DFT results

magnesium arsenide (Mg₃As₂) [Pn3̄m, cubic]
functional: r2SCAN meta-GGA
formation enthalpy: -0.62 eV atom⁻¹
observed: Mg3As2 (phase not stated): formation enthalpy -440 kJ/mol (298 K, Knudsen effusion mass spectrometry)

PbBiBa₂O₆ [C2/m, monoclinic]
functional: DFT-LDA
formation enthalpy: -2.09 eV atom⁻¹

Nb₂ScLaO₈ [C2, monoclinic]
functional: DFT-LDA
formation enthalpy: -3.40 eV atom⁻¹

AlSc₃Y₂N₆ [C2/m, monoclinic]
functional: rVV10
remark: doubtful: it includes the strain energy of another functional's geometry
formation enthalpy: -1.72 eV atom⁻¹

NbTiB₂ [Amm2, orthorhombic]
functional: DFT (PBE)
formation enthalpy: -0.83 eV atom⁻¹

ZnSnSe₂ [R3m, rhombohedral], freestanding sheet, 1-layer
functional: DFT-LDA
remark: doubtful: it includes the strain energy of another functional's geometry
formation enthalpy: -0.32 eV atom⁻¹

Au₃AgMg₄ [Im3̄m, cubic]
functional: PET-MAD-S 1.6 (machine-learned potential)
formation enthalpy: -0.52 eV atom⁻¹

RhCo [R-3m]
functional: PET-OMat-S (machine-learned potential)
formation enthalpy: 0.07 eV atom⁻¹

Hf₄Se₃STe₄, freestanding sheet
functional: PET-OMat-S (machine-learned potential)
formation enthalpy: -1.11 eV atom⁻¹

Ga₂Ta₆ZnBe [Amm2, orthorhombic]
functional: DFT (PBE)
remark: doubtful: it includes the strain energy of another functional's geometry
formation enthalpy: -0.15 eV atom⁻¹

InGaN2 [Pmc21]
functional: DFT (PBEsol)
formation enthalpy: -0.26 eV atom⁻¹

SnZrS₄ [P2/m, monoclinic]
functional: rVV10
remark: doubtful: it includes the strain energy of another functional's geometry
formation enthalpy: -1.03 eV atom⁻¹

NaCl-type yttrium bismuthide
functional: RPBE
remark: doubtful: it includes the strain energy of another functional's geometry
formation enthalpy: -0.90 eV atom⁻¹
observed: formation enthalpy -0.954 eV/atom (NaCl type)

Y2C2IBr, sheet
functional: PET-OMAD-S (machine-learned potential)
formation enthalpy: -1.09 eV atom⁻¹

B27 titanium monosilicide
functional: optB88-vdW
remark: doubtful: it includes the strain energy of another functional's geometry
formation enthalpy: -0.70 eV atom⁻¹
observed: formation enthalpy -39.2 kcal/mol (298 K)

CuPt-ordered InGaP2 [R3m]
functional: PET-OMAD-S+D3(BJ) (machine-learned potential)
formation enthalpy: -0.23 eV atom⁻¹